1. PtS₂ (P3̄m1), freestanding sheet, 1 layer thick: PBE+D3(BJ) (remark: doubtful) hole mass (harmonic mean over directions) 1.825 m_e